Computed values

Within r2SCAN+rVV10, Ba₃AuN [No. 11] is found to have an unscreened intraband plasma energy of 1.46 eV, a lowest of the three principal unscreened plasma energies of 1.11 eV, a position of the lowest plasmon resonance of 7.78 eV, a solar absorptance αs (opaque) of 61 %, a daylight transmittance of a 10 nm film of 52 % and a spectral width of the hyperbolic regime of 0.00 eV.

CoMo2S4 [C2/c] was studied in DFT-r2SCAN, where its Pugh's ductility index (B/G) equals 1.63, its longitudinal speed of sound equals 5.79 km s⁻¹, its transverse sound velocity equals 3.36 km s⁻¹, its mean sound speed equals 3.73 km s⁻¹, its Debye temperature equals 440 K and its κ_min equals 1.1 W/mK.